DFT results

Formula; Space group; Functional; C11 [GPa]; C12 [GPa]; C13 [GPa]; C22 [GPa]; C23 [GPa]; C33 [GPa]
monoclinic Ba1 S8 Si2 Y2; Cc, #9; DFT-r2SCAN; 65.2; 27.2; 31.5; 65.5; 34.0; 89.1